Calculated properties

Crystal	Case	Theory	Remark	Number of contacts per unit area between film Pb and electrode V atoms [per nm²]	Length of the shortest contact between lead in the film and vanadium in the electrode [Å]	Mean contact distance between the film's lead and the electrode's vanadium atoms [Å]
metal–ferroelectric–metal stack (P4mm PbTiO$_3$ (001) film, VN (001) electrodes, short-circuited)	17 cation planes thick, ending in PbO, rock-salt VN strained to fit the film, abrupt single-domain model, at the interface that the polarization points toward	r2SCAN+rVV10	not checked against measurements; the electrode is strained by up to 5.3%	6.6	2.89	2.89